Compound  Case  Functional  Remark  Ru-F distance in the transition state (breaking bond) [Å]  Net Bader charge on the adsorbate in the transition state [e]  Zero-point correction to the forward barrier [eV]
the reaction RuF5* → RuF4* + F* on Ru/Si-terminated CsCl-type RuSi(110) precovered with 7.2 CH3 per nm²  0.97 nm² cell  rev-vdW-DF2  the saddle has no imaginary mode on a rigid slab; the surface itself rearranges; the layer rearranges into a higher form than its reference, and a lower one may exist; the saddle is mainly another motion than the bond's breaking  2.30  -2.26  -0.05